Calculated properties

Task: estimate the GGA-PBEsol result for cubic VPtGa (space group F4̄3m).
Answer: GH 59.26 GPa, E_Hill 159.8 GPa, c11 228.9 GPa, c12 149.7 GPa and c44 77.70 GPa